a regular Si-Si bond near the interface of SiO2 on Si(001) (model 2) (1.9 Å into the Si from interface 1, total charge 0, reaction: Si-Si + HF → Si-F + H-Si) was studied in r2SCAN + transition-state theory with a kT/h prefactor (remark: one path at one site in one model; an end point may not be fully relaxed; not checked against measurements), where its log10 of the zero-point-corrected reverse rate per second (at 125 °C) equals -16.1 and its log10 of the zero-point-corrected reverse rate per second (at 400 °C) equals -4.0.
the oxygen vacancy near the interface between Al$_2$O$_3$ and As-terminated In$_{0.5}$Ga$_{0.5}$As(001) (1.8 Å into the amorphous Al2O3 from interface 1, the upper As-terminated (001) face of In0.5Ga0.5As against Al2O3, total charge +2, reaction: H in the O vacancy + H on a nearby anion → the vacancy + H2) was studied in HISS + transition-state theory with a kT/h prefactor (remark: one path at one site in one model; the H2 is bound to the site; not checked against measurements), where its log10 of the zero-point-corrected reverse rate per second (at 125 °C) equals 8.2 and its log10 of the zero-point-corrected reverse rate per second (at 400 °C) equals 10.4.
near-interface V_O, SiO$_2$ on Si-strained Si$_{0.75}$Ge$_{0.25}$(110) (0.1 Å into the Si0.75Ge0.25 from interface 1, total charge +1, reaction: Si-H-Si → Si-Si + H on a nearby anion) was studied in HISS + transition-state theory with a kT/h prefactor (remark: one path at one site in one model; the products have a lower arrangement; not checked against measurements), where its log10 of the zero-point-corrected reverse rate per second (at 125 °C) equals -7.3 and its log10 of the zero-point-corrected reverse rate per second (at 400 °C) equals 1.2.
a Si dangling bond (backed by two Si and one O) near the interface of HfSiO4 on Si(001) (0.7 Å into the Si from interface 1, the upper (001) face of Si against HfSiO4, total charge 0, reaction: Si• + H2O → Si-OH + H) was studied in RPBE + transition-state theory with a kT/h prefactor (remark: one path at one site in one model; the released atom ends up bonded, not free; more than one step, with one saddle converged; not checked against measurements), where its log10 of the zero-point-corrected reverse rate per second (at 125 °C) equals 4.1 and its log10 of the zero-point-corrected reverse rate per second (at 400 °C) equals 8.0.